Simulation summary

| Compound | Space group | System | Method | Tensile surface stress averaged over directions [N/m] |
|---|---|---|---|---|
| Mn2CoSn3 | Cmmm | (110) surface, ending in half a plane of MnSn over Sn | DFT-r2SCAN | 1.5 |